When FePtNi2 [P-6m2] (under uniaxial strain of +2.4% in the [1-100] direction) is calculated with GGA-PBE, the volume is 12.7 Å³ per atom. We ran GGA-PBE on rhombohedral KNbO3 [R3m] (-0.8% biaxial strain in the (0001) plane) and found that its lattice constant a is 5.689 Å, its lattice constant c is 7.087 Å, its density is 4.514 g/cm³, its mean distance to the nearest neighbour is 2.072 Å, its shortest distance from O to its first shell of neighbours is 1.894 Å and its longest distance from O to its first shell of neighbours is 1.894 Å. Experimentally, unstrained KNbO3 (orthorhombic, Amm2) has a density of 4.617 g/cm³. We ran LDA on ε-Cu3Sn [Pmmn] ((001) in-plane biaxial strain of -1.5%) and found that its density of states within about 0.2 eV of the Fermi level is 0.255 states/eV per atom, its energy relative to the unstrained cell is 3.352 meV/atom and its mean in-plane stress, positive in tension is -2.526 GPa. We ran GGA-PBE on In2AuCl3 [P-3m1] and found that its volume is 28.7 Å³ per atom. When Sn3SiO8 [P2] (+1% uniaxial strain along [100]) is calculated with GGA-PBEsol, the lattice constant a is 4.632 Å, the lattice constant b is 5.570 Å, the lattice constant c is 5.050 Å, the density is 6.532 g/cm³, the mean distance to the nearest neighbour is 1.902 Å and the shortest distance from O to its first shell of neighbours is 1.789 Å. When YTi2S4I [P4/mmm] is calculated with r²SCAN (remark: doubtful: it includes the strain energy of another functional's geometry), the formation energy is -1.50 eV per atom. When Li8S3O [Pm-3m] ((001) in-plane biaxial strain of +1.5%) is calculated with PBEsol+D3(BJ), the mean electron effective mass is 0.51 electron masses. When MoV4P5 [R-3m] (external pressure of 8 GPa) is calculated with GGA-PBEsol, the lattice constant a is 3.321 Å, the lattice constant c is 41.28 Å, the density is 5.742 g/cm³, the mean distance to the nearest neighbour is 2.344 Å and the mean distance from the P site to its 6 nearest neighbours is 2.361 Å. When MgZnAl4O8 [F-43m] is calculated with GGA-PBEsol, the volume is 9.5 Å³ per atom. When NaLiNb2O6 [R3] is calculated with GGA-PBE, the formation energy is -2.57 eV per atom. When PbSi7C8 [P3m1] is calculated with PET-MAD-S 1.6 (machine-learned potential), the bulk modulus is 188 GPa. We ran optB88-vdW on LuNi2P2C [I4/mmm] and found that its volume is 13.5 Å³ per atom. When Zn2SbI [P3m1] is calculated with PBE+D3(BJ), the volume is 30.9 Å³ per atom. We ran GGA-PBEsol on Sn6C5Ge [Cm] (remark: doubtful: it includes the strain energy of another functional's geometry) and found that its formation energy is 0.78 eV per atom. We ran WC on RuNiCu2 [P4/mmm] and found that its density of states within about 0.2 eV of the Fermi level is 1.361 states/eV per atom, its mean Fermi velocity is 2.145 10⁵ m/s, its spin polarisation near the Fermi level is -47.15 % and its largest spin moment on one atom is 0.717 μB. When TiTaRu2 [Fm-3m] (at 3 GPa) is calculated with r²SCAN, the volume is 15.0 Å³ per atom.